Calculated properties

Within LAK on r2SCAN geometries, an O atom (bonded to 1 In, 1 Ga and 2 Zn; 3.41 Å from the defect) at an O vacancy holding one H (charge +1; as H on metal; the missing O was bonded to 1 In, 1 Ga and 2 Zn; nearest metals Zn at 2.1 Å, Ga at 2.1 Å, In at 2.1 Å, Zn at 2.3 Å and Zn at 3.3 Å) in amorphous InGaZnO4 (remark: such values missed their lab check; a learned potential made the glass) is found to have a NQCC C_Q for ¹⁷O of -2.75 MHz.
Within LAK on r2SCAN geometries, an O atom (bonded to 1 In and 3 Zn at 2.00 to 2.21 Å) in amorphous In-Ga-Zn oxide (In:Ga:Zn = 4:2:3) (defect-free, quenched sample 2) (remark: such values missed their lab check; a learned potential made the glass) is found to have a NQCC C_Q for ¹⁷O of -3.06 MHz.
An O atom (bonded to 4 In; 2.90 Å from the defect) at an O vacancy holding one H (charge +1; as H on metal; the missing O was bonded to 2 In and 2 Zn; nearest metals Zn at 2.0 Å, In at 2.2 Å, In at 2.2 Å, Zn at 2.5 Å and Zn at 3.5 Å) in amorphous multicomponent oxide with In, Ga and Zn cations in a mole ratio of 2:1:1 was studied in LAK on r2SCAN geometries (remark: such values missed their lab check; a learned potential made the glass), where its NQCC C_Q for ¹⁷O equals 1.95 MHz.
Within r²SCAN, an O atom (bonded to 2 In, 1 Ga and 1 Zn; 2.60 Å from the defect) at an O vacancy holding one H (charge -1; as H on metal; the missing O was bonded to 2 In and 2 Zn; nearest metals Zn at 2.0 Å, In at 2.1 Å, In at 2.3 Å, Zn at 2.4 Å and Ga at 2.7 Å) in amorphous In-Ga-Zn oxide (In:Ga:Zn = 2:1:2) (remark: such values missed their lab check; a learned potential made the glass; it may ionize in a larger cell; metals trap two of the electrons, and in HSE06 such forms are almost never as stable as charge +1) is found to have a NQCC C_Q for ¹⁷O of -1.97 MHz and an EFG asymmetry parameter η of 0.77.